First-principles data

r²SCAN+rVV10 predicts that a full inhibitor layer of 1-octanethiol (bound by OctSH + OH* → C8H17S* + H2O) on amorphous HfO2 surface with an OH density of 6.7 nm⁻² (4.2 molecules per nm² in a 1.19 nm² surface cell) (remark: one patch of a glass that a learned potential made; the full layer is unfavourable at 200 °C and 100 Pa) has a mean S-Hf bond length to the surface of 2.61 Å, a mean net Bader charge of the largest adsorbed fragment per molecule of -0.59 e and a μ_cell(inhibited) − μ_cell(uninhibited), positive for the positive end outward of -0.46 e Å.